Calculated properties

Formula; Symmetry; System; Functional; Remark; Result
molybdenum monocarbide (MoC); No. 187; Zn in solid solution, chemical potentials bounded by the elemental phases or spontaneous vacancy formation, competing compounds not considered; RPBE on r²SCAN geometries; not checked against measurements; "Q_int (equilibrium, Mo-rich, from the most stable site) 4.48 eV; Q_int (equilibrium, C-rich, from the most stable site) 4.85 eV"
Si2H6* → SiH3SiH2* + H* on Si-terminated CoSi2(111) with 2.7 Cp nm⁻² preadsorbed; -; in-plane cell area 1.49 nm²; optB88-vdW//rev-vdW-DF2; "the same calculation in rev-vdW-DF2 missed its lab check on clean surfaces' barriers; the layer rearranges into a higher form than its reference, and a lower one may exist; the barrier may be far too high, as the path may not begin at the reactant's lowest pose; the search may have missed a lower arrangement of the layer; DFT didn't follow the whole path"; transition-state energy relative to the separately adsorbed products 1.14 eV
homogeneous gas-phase protolytic reaction between InH2Cl and H2 producing InH3 and HCl; -; -; transition-state theory with Eckart tunneling on ωB97M-V//ωB97X-D3(BJ); this method missed its lab check on rates; "log10 k_HPL at 100 °C (k in cm³/molecule/s) -29.0; log10 k_HPL at 200 °C (k in cm³/molecule/s) -25.3; log10 k_HPL at 300 °C (k in cm³/molecule/s) -22.9; log10 k_HPL at 400 °C (k in cm³/molecule/s) -21.2"
wurtzite aluminium nitride; No. 186; substitutional C on the Al site, spin state with total moment 0 μB for defect charge +1 and 1 μB for defect charge 0; HSE06; such energies were too low in their lab check; "E_abs for electron photoemission to the conduction band from q = 0 (vertical) 3.12 eV; Eem^vert (h⁺ capture, initial q = 0) 2.47 eV"